With PET-OMat-S (machine-learned potential), we obtain for MnPdPt2Ni4 (Pmm2) a Voigt–Reuss–Hill shear modulus of 75.24 GPa, a modulus of elasticity (Hill average) of 196.5 GPa, a Poisson's ratio νH in the Hill approximation of 0.306, a longitudinal sound velocity vl (polycrystalline) of 4.623 km s⁻¹, a vt (polycrystal) of 2.445 km s⁻¹ and a Debye temperature from elastic constants of 346.3 K.

With SevenNet-l3i5 (machine-learned potential), we obtain for fcc copper a Voigt–Reuss–Hill shear modulus of 40.26 GPa, a modulus of elasticity (Hill average) of 111.2 GPa, a C11 of 182.6 GPa, a C12 of 141.8 GPa and a C44 of 63.27 GPa. Measurements on it find a shear modulus of 46 GPa (fcc), a Young's modulus of 130 GPa (soft), a C11 of 168 GPa (single crystal, 300 K), a C12 of 122.5 GPa (fcc, single crystal, listed beside 0 K calculations) and a C44 of 75 GPa (cubic, single crystal, 298 K).

With DFT-PBEsol, we obtain for GeSi7 (Amm2) a Voigt–Reuss–Hill shear modulus of 60.56 GPa, a modulus of elasticity (Hill average) of 148.6 GPa, a Poisson's ratio νH in the Hill approximation of 0.227, a Vickers hardness (empirical model) of 9.145 GPa and a longitudinal sound velocity vl (polycrystalline) of 7.902 km s⁻¹.

With GFN1-xTB (tight binding), we obtain for In3P2As (Imm2) a Voigt–Reuss–Hill shear modulus of 21.25 GPa, a modulus of elasticity (Hill average) of 57.25 GPa, a Poisson's ratio νH in the Hill approximation of 0.347, a Vickers hardness (empirical model) of 3.209 GPa, a longitudinal sound velocity vl (polycrystalline) of 4.287 km s⁻¹ and a vt (polycrystal) of 2.076 km s⁻¹.

Calculations on titanium dioxide (TiO2) (Fd-3m) with PET-OMat-S+D3(BJ) (machine-learned potential) yield a Voigt–Reuss–Hill shear modulus of 16.60 GPa, a modulus of elasticity (Hill average) of 46.97 GPa, a Poisson's ratio νH in the Hill approximation of 0.415, a longitudinal sound velocity vl (polycrystalline) of 7.982 km s⁻¹, a vt (polycrystal) of 3.040 km s⁻¹ and a Debye temperature from elastic constants of 352.9 K. Measurements on TiO2 (phase not stated) find a shear modulus of 113 GPa (polycrystal, 298 K), a Poisson's ratio of 0.28 (polycrystal, 298 K), a longitudinal speed of sound of 9.15 km/s (298 K) and a Debye temperature of 781 K (298 K, from elastic constants, sound velocities). Measurements on TiO2 (rutile, P42/mnm) find a transverse speed of sound of 5.04 km/s. Measurements on TiO2 (tetragonal) find a Young's modulus of 283 GPa.

Calculations on Cu3In2ScO6 (C2/m) with MACE-MPA-0 (machine-learned potential) yield a Voigt–Reuss–Hill shear modulus of 34.40 GPa, a modulus of elasticity (Hill average) of 93.84 GPa, a Poisson's ratio νH in the Hill approximation of 0.364, a longitudinal sound velocity vl (polycrystalline) of 5.380 km s⁻¹, a vt (polycrystal) of 2.488 km s⁻¹ and a Debye temperature from elastic constants of 346.4 K.

Calculations on ZrW2TiSi4 (Pm) with MACE-MPA-0 (machine-learned potential) (remark: doubtful: it relaxed to a cell whose proportions differ from the given one's by over 8%) yield a Voigt–Reuss–Hill shear modulus of 62.31 GPa and a modulus of elasticity (Hill average) of 165.6 GPa.

Calculations on Hg5SeTe4 (Imm2) with PET-OMat-S (machine-learned potential) yield a Voigt–Reuss–Hill shear modulus of 13.80 GPa, a modulus of elasticity (Hill average) of 36.26 GPa, a Poisson's ratio νH in the Hill approximation of 0.314, a longitudinal sound velocity vl (polycrystalline) of 2.618 km s⁻¹, a vt (polycrystal) of 1.365 km s⁻¹ and a Debye temperature from elastic constants of 138.1 K.